Computed values

SiBr3I(ads) → SiBr3(ads) + I(ads) on C54-TiSi2(131) (Si/Ti termination, a < b < c) by rev-vdW-DF2 (remark: this method missed its lab check; an adsorbate has partly split; it probably has a faster way to split; no saddle, as the path falls straight to the products; the top lies below the separated reactants or products) => energy of the proposed path's top above the adsorbed reactant -0.08 eV
rutile GeO2 (P42/mnm), Al on Ge's site next to a vacancy of O, charge 0, spin 1/2, about C2v symmetry, nucleus: Ge with 6 O at 1.86 to 1.93 Å, 3.41 Å from the atom with the most spin by DD-PBE0 on HSE06 geometries (remark: this charge is never the stable one) => quadrupole coupling eQVzz/h of ⁷³Ge 13.8 MHz, net spin on the atom (in its Voronoi cell) 0.020 electrons